First-principles data

Within r2SCAN meta-GGA, a (111)-oriented IrSb₃Th surface (space group Pbcm, #57) is found to have a work function φ of 3.96 eV.
O₁₂TeTl₆ (space group R3̄, #148) (temperature: 300) was studied in Boltzmann equation in r²SCAN (remark: without scattering by electrons), where its r²SCAN-calculated mean κph at 300 K equals 2.88 W/mK, its smallest eigenvalue of the κL tensor at 300 K (r2SCAN-BTE) equals 2.80 W/mK and its max/min LTC anisotropy at 300 K (DFT-r2SCAN + BTE) equals 1.04.